[r²SCAN] TiAlN2 (I4_1/amd, tetragonal), P interstitial defect, P replaces N and the displaced N goes off-lattice (lowest-energy site), neighbours 3 Al/3 Ti/2 N: shortest P-Al distance = 2.22 Å, shortest P-Ti distance = 2.25 Å, shortest P-N distance = 2.87 Å, distance of P from the nearest ideal N site (a vacated one) = 0.09 Å